Compound  Space group  Method  Cell volume per atom [Å³/atom]
SnGeSe4  P-3m1  vdW-DF-C09  24
Ga<sub>2</sub>PAs  P3m1, No. 156  GFN1-xTB (tight binding)  23
CsCdI<sub>2</sub>Br  Pmmm, No. 47  PBEsol+D3  37
TiTa<sub>3</sub>O<sub>8</sub>  P2/m, No. 10  PET-OMat-S (machine-learned potential)  12